rVV10 predicts that ordered Ta0.5Nb1.5Se (P4mm) (ε_biax = -1.5% in the (001) plane) has a DOS within ~0.2 eV of EF of 0.754 states/eV per atom, a ΔE vs. the undeformed cell of 8.578 meV/atom and a mean in-plane stress (negative in compression) of -4.406 GPa.